Simulation summary

[HSE06] Ti2Au2AlTl [P-4m2, No. 115]: K0 = 124 GPa
[r2SCAN] La3CdO4 [Pm-3m]: K0 = 120 GPa
[HSE06] Fe2IrB3 [R32, No. 155]: K0 = 331 GPa
[MACE-MPA-0 (machine-learned potential)] Ag2HgSiS4 [Pmn2_1, No. 31]: K0 = 50 GPa
[PET-OMAD-S (machine-learned potential)] NbVRu3Pb2 [R3m, No. 160]: K0 = 183 GPa
[r2SCAN] NbCuAl [Imma, No. 74]: K0 = 170 GPa
[MACE-MPA-0 (machine-learned potential)] Rh4NiAgAl6 [C2/m]: K0 = 172 GPa
[PET-OMat-S (machine-learned potential)] Co3Ge [Pm-3m]: K0 = 169 GPa
[HSE06] BaCuZnGe2 [I-4m2]: K0 = 63 GPa
[CHGNet 0.3.0 (machine-learned potential)] PbCr2O5 [P2_1/m, No. 11] (remark: not the ground state): K0 = 37 GPa
[GFN1-xTB (tight binding)] Al5As4Sb [I-4, No. 82]: K0 = 68 GPa
[PET-OMAD-S (machine-learned potential)] Li2ZnGeSe4 [Pmn2_1, No. 31]: K0 = 37 GPa
[r2SCAN] Os4Au5 [I4/mmm, No. 139]: K0 = 223 GPa
[MACE-MPA-0 (machine-learned potential)] Al5P4As [R-3m]: K0 = 94 GPa
[HSE06] ZrIr3Ga2 [P4/mmm, No. 123], external pressure of 5 GPa: K0 = 264 GPa
[Stillinger-Weber (force field)] CdZn4S3Se2 [I-4m2, No. 119]: K0 = 75 GPa
[MACE-MPA-0 (machine-learned potential)] TiVNiSi3 [Amm2, No. 38]: K0 = 161 GPa
[PET-OMat-S (machine-learned potential)] Cu2AlBSe4 [Ama2, No. 40]: K0 = 70 GPa
[LDA] NbTa2Fe3 [P4/mmm, No. 123]: K0 = 252 GPa
[PET-OMAD-S (machine-learned potential)] SnSi5N8 [F-43m, No. 216]: K0 = 278 GPa
[r2SCAN] Y2CrAlO6 [P4/mmm] (remark: not the ground state): K0 = 217 GPa
[HSE03] VCr [Imma, No. 74]: K0 = 245 GPa
[BEEF-vdW] L21 FeCo2In: K0 = 150 GPa
[HSE06] Mg2SnS4 [I-42m, No. 121]: K0 = 31 GPa